Computed values

beta-NaFeO2-type ZnGeN₂ (100), 8.2 Å film by GGA-PBE => electron affinity 4.30 eV
Pd₃P₂S₈ (P3̄m1), sheet, 1 layer by PBE+D3(BJ) => electron affinity 4.59 eV
CdBiO2Br (P21/m), (010) surface, 8.4 Å film by HSE => electron affinity 3.05 eV
4H-Ge (P63/mmc), (0001) surface, 6.7 Å film, hydrogen-capped by rSCAN => electron affinity 3.73 eV
Na₃VO₄ (100) (I4̄2m), 5.0 Å film by LDA => electron affinity 2.04 eV
WMoS₄ (Cm), sheet, 1 layer by LDA => electron affinity 4.28 eV
Al₂CS (112̄0) (R3m), 8.6 Å film by GGA-PBE => electron affinity 3.98 eV
YAl₃N₄ (100) (C2/m), 9.9 Å film by HSE06@PBE => electron affinity 2.32 eV
CaCuP (P63/mmc), (11-20) surface, 8.0 Å film by LDA => electron affinity 3.20 eV
wolframite-type ScNbO₄ (001) (P2/c), 10.1 Å film by GGA-PBE => electron affinity 3.66 eV
γ-GaSe, sheet, 4 layers by rev-vdW-DF2 (remark: doubtful) => electron affinity 4.38 eV [experimental value: GaSe (phase not stated): electron affinity = 3.35 eV]
WSSe, neutral S-on-W antisite defect (S_W) in a sheet, 36-atom cell by r²SCAN (remark: doubtful) => electron affinity 4.37 eV
Sn₂SeS₃, neutral S-site vacancy (V_S) in a sheet, 36-atom cell by HSE (remark: doubtful) => electron affinity 5.10 eV
Hf₃Se₂S₄, sheet by revPBE => electron affinity 4.90 eV
AgBiOCl₂ (Cmcm), sheet, 2 layers by r2SCAN+rVV10 (remark: doubtful: the cells may differ in a second way, such as a distortion that only some of them made, so their differences needn't come from the stated change) => electron affinity 3.79 eV
BNbO₄ (110) (I4₁/amd), 4.4 Å film by GGA-PBEsol => electron affinity 5.33 eV
CdGeI₆ (P312), sheet, 2 layers by PBE+D3 => electron affinity 5.85 eV
SnSb₂Te₄, sheet by r²SCAN => electron affinity 4.21 eV
SnGeO₄ (010) (Cmmm), 9.8 Å film by LDA => electron affinity 6.60 eV
Mg₂Ge₃O₈, (100) film, about 10 Å thick (on the ordered crystal's own axes), with Zn for the outermost Mg by HSE06@PBE => electron affinity 3.26 eV
HfSSe (Cm), sheet, 2 layers by PBE0@PBE => electron affinity 4.46 eV
Pb₂STe (112̄0) (R3̄m), 8.9 Å film by HSEsol => electron affinity 3.44 eV
monoclinic NaOH (010), 5.1 Å film by r²SCAN => electron affinity 1.35 eV
In₄GaSb₅ (010) (Cm), 4.6 Å film by GGA-PBE => electron affinity 3.81 eV